GeS2 glass, reaction Ge-S + H2O → Ge-OH + H-S of one molecule with one Ge-S bond, at one 2.23 Å bond picked as typical, with the attacked Ge bonded to 4 S, and the leaving S to 2 Ge at an angle of 109° to the bond, in the product
functional: r2SCAN+rVV10
remark: a learned potential made the glass
d(Ge–S) between the attacked and leaving atoms: 3.70 Å
internuclear distance r between the attacked germanium and the oxygen of the attacking molecule: 1.79 Å
r(O_mol···H_transferred): 2.05 Å
distance between the leaving-group sulfur and the transferring hydrogen: 1.35 Å